Simulation summary

* TlCu6O8Cl [Fm-3m]: r2SCAN Curie–Weiss temperature 75 K
* ZnTe (100)/CdSnAs₂ (100) stack, fit 3: r²SCAN+rVV10 interface dipole 0.20 eV